First-principles data

According to r²SCAN, a freestanding sheet of CuZnBi (remark: doubtful) has a density of states within about 0.4 eV of the Fermi energy of 0.244 states/eV per atom.